First-principles data

## MgRh$_{3}$In$_{2}$ [P-3m1, #164], (10-10) facet, film 3.9 angstroms in thickness
PBEsol+DMFT results
theoretical bandgap: 0.0 eV

## Nb5Mo4Al [P4/mmm], neutral Nb-on-Mo antisite (8-fold site), 40-atom cell, from the pure elements
HSE06 results
remark: doubtful: it includes the strain energy of another functional's geometry
defect formation energy: 0.3 eV

## CsAlSe$_{2}$ [C2/c, #15]
r2SCAN results
theoretical bandgap: 3.4 eV

## In$_{3}$Al$_{2}$P$_{3}$Sb$_{2}$ [R3m, #160], (11-20) facet, film 4.2 angstroms in thickness
HSE06 results
theoretical bandgap: 2.2 eV